First-principles data

w-boron nitride by HSE06@PBE -> theoretical band gap 6.6 eV [experiment: BN (hexagonal, P63/mmc): band gap = 5.96 eV (quasi-direct)]
GaAl2As3 (I-4m2), +1% biaxial strain in the (001) plane by GW (G0W0 from PBE) -> theoretical band gap 1.7 eV
cesium rubidium fluoride CsRbF₂ (#123) by GW (G0W0 from PBE) -> theoretical band gap 8.1 eV
rock-salt cesium hydride by GW (G0W0 from PBE) -> theoretical band gap 4.3 eV [experiment: band gap = 4.4 eV (at zero pressure)]
SnSiO₄ (#3), +1% strain applied along the [010] axis by HSE06@PBE -> theoretical band gap 4.1 eV
LiNbO3-type zinc metagermanate by GW (G0W0 from PBE) -> theoretical band gap 3.0 eV
scandium yttrium nitride Sc₅YN₆ (#12) by HSE -> theoretical band gap 0.9 eV
hexagonal iron telluride, ε = +1% along [0001], all other strain components zero by r²SCAN -> theoretical band gap 0.0 eV
Mg₂SSe (#156), under 2 GPa pressure by GW (G0W0 from PBE) -> theoretical band gap 4.4 eV
Os₃NiSb₃As₅ (#6), using the Fe₃NiSb₃As₅ cell parameters by AM05 -> theoretical band gap 0.0 eV
Au₃In₃N₂Bi₂ (#99) by GGA-PBEsol -> theoretical band gap 0.0 eV
tantalum niobium phosphide TaNbP₄ (#8), +2.4% strain applied along the [100] axis by AM05 -> theoretical band gap 0.0 eV
hafnium titanium oxide HfTi₃O₈ (#47) by GGA-PBE -> theoretical band gap 1.8 eV
GeBiSbTe₄ (#160), -1.2% strain applied along the [11̄00] axis by rev-vdW-DF2 -> theoretical band gap 0.2 eV [experiment: unstrained GeBiSbTe4 (trigonal, R-3m): band gap = 0.2 eV]
Al₃B₂As₃N₂ (#160), under 4 GPa pressure by GGA-PBE -> theoretical band gap 0.0 eV
VWGe4 (Pmc21) by LDA+SOC -> theoretical band gap 0.0 eV
hafnium niobium chromium nitride HfNbCrN₃ (#156), +2% strain applied along the [0001] axis by WC -> theoretical band gap 0.0 eV
tantalum pentoxide (Ta₂O₅) (#25), biaxial ε_∥ = +3%, (001) plane by GGA-PBE -> theoretical band gap 1.9 eV [experiment: unstrained Ta2O5 (phase not stated): band gap = 4.0 eV (approximate)]
GeSiO₄ (#65) by GW (G0W0 from PBE) -> theoretical band gap 5.5 eV
SbNbS₄ (#156) by DFT-LDA -> theoretical band gap 0.0 eV
Mg2Cl3Br (P3m1) by GW (G0W0 from PBE) -> theoretical band gap 7.2 eV
TiS2 (P63mc), on the lattice of SnS2 by DFT-LDA (remark: doubtful: the gap is so narrow that the bands may be crossed or inverted) -> theoretical band gap 0.1 eV [experiment: unstrained TiS2 (C6 (CdI2 type), P-3m1): optical gap = 0.7 eV (298 K, near-stoichiometric, slightly Ti-rich)]
Zn₂PBr (#160) by PBE+D3(BJ) -> theoretical band gap 0.0 eV
magnesium zinc sulfide Mg₃ZnS₄ (#12), biaxial ε_∥ = -1.2%, (010) plane by DFT-LDA -> theoretical band gap 1.6 eV